Task: estimate the DFT-r2SCAN result for H segregant at the N-terminated Mo(110)/TiN(111) coincidence interface (Γ = 1/0.98 atoms/nm², 14:13 interface supercell, twisted by 0.8°, TiN lattice strained 0.2% and -2.7%) (remark: not checked against measurements; an idealized interface, with no sites tried inside the TiN).
Answer: impurity segregation energy at the preferred site with respect to an interstitial position in bulk Mo (negative = exothermic) -0.75 eV

Q: What does DFT-r2SCAN give for bcc Mo Σ5 (210)[001] symmetrical tilt grain boundary with O impurity (energetically preferred interstitial position, 0.89 nm² of boundary area per solute atom) (remark: this method missed its lab check)?
A: The solute binding energy relative to an interstitial site in bulk Mo, negative if bound is -2.64 eV.